DFT-PBEsol gives InAl2SbAs2 in P3m1 a cell volume per atom of 26.8 A^3/atom. DFT-r2SCAN gives orthorhombic ordered MoSn$_{1.5}$Ge$_{0.5}$ in Fmm2 (at the lattice parameters of Mo$_{2}$Sn$_{3}$Pb) a ⟨d$_{NN}$⟩ of 2.859 angstrom and an avg. NN distance at the Ge site (15 neighbors) of 3.313 angstrom. DFT-r2SCAN gives In3Ga3Sb2P4 in Cm a smallest first-neighbour distance of antimony of 2.602 angstrom and a maximum distance from Sb to its first-shell neighbors of 2.816 angstrom. revTPSS predicts that trigonal Ge$_{5}$Sn in P3m1 (remark: doubtful: it includes the strain energy of another functional's geometry) has a heat of formation of 0.03 eV/atom.